TlTcH₂Cl₈ [C2/m] / r2SCAN+rVV10 / C11 17.3 GPa / C12 9.8 GPa / C13 5.3 GPa / C22 13.5 GPa / C23 5.8 GPa / C33 57.5 GPa
Ho₂NiSn₆ [Cmmm] / r2SCAN meta-GGA / shear modulus G 45.2 GPa / tensile modulus 112 GPa / negative ratio of transverse to axial strain 0.24 / calculated density 8.51 g/cm^3 / bulk modulus under hydrostatic loading 70.1 GPa / A^U 0.21
VS₄I [P1̄] / r2SCAN+rVV10 / cell volume per atom 25 A^3/atom
Ti₂Ta₃Si₄ [P2₁/c] / r2SCAN meta-GGA / mean Bader charge on titanium atoms 1.33 e / mean Bader charge on tantalum atoms 0.78 e / mean Bader charge on silicon atoms -1.25 e
Y6C2Te3Se [C2/m] / r2SCAN meta-GGA / EFG tensor eigenvalue Vzz for C -0.53 ×10²¹ V/m² / (Vxx − Vyy)/Vzz at the C site 0.04 / EFG tensor eigenvalue Vzz for Se 4.92 ×10²¹ V/m² / (Vxx − Vyy)/Vzz at the Se site 0.42
TaH₆C₂O₂Br₃ [P1̄] / r2SCAN+rVV10 / tantalum 5d occupation number per atom 2.7 / band center ε_5d − E_VBM of occupied Ta states -3.47 eV / hydrogen 1s occupation number per atom 0.7 / band center ε_1s − E_VBM of occupied H states -5.54 eV / carbon 2p occupation number per atom 3.0 / band center ε_2p − E_VBM of occupied C states -5.00 eV
YMg₂Al₅ [I4/mmm] / r2SCAN meta-GGA / unscreened free-carrier plasma energy ħω_p 5.59 eV / unscreened plasma energy (minimum over polarisation directions) 5.50 eV / lowest bulk plasmon energy 14.29 eV / plasmonic FOM (−Re ε/Im ε) at 633 nm 0.29 / solar-weighted absorptance of an optically thick sample 28 % / daylight transmittance of a 10 nm film 12 %
DyAgPb [P6₃mc] / r2SCAN meta-GGA / small-sphere absorption in water over the 400–700 nm range 12 μm²/μm³ / small-sphere absorption in water over the 700–1350 nm range 2.8 μm²/μm³
TlAgPuCl₆ [P3̄1c] / r2SCAN+rVV10 / cell volume per atom 31 A^3/atom
MgAgZnGa₂ [Cmcm] / r2SCAN meta-GGA / cell volume per atom 17 A^3/atom
Y₂Al₃ [Cmce] / r2SCAN meta-GGA / first-neighbor distance r(Al–Al) 2.63 angstrom / nearest-neighbour bond length d(Y–Al) 3.10 angstrom
Sc₂Fe₃Ir [R3̄m] / r2SCAN meta-GGA / slope of ln(magnetic moment) vs. ln(volume) 0.86 / bulk modulus under hydrostatic loading 144 GPa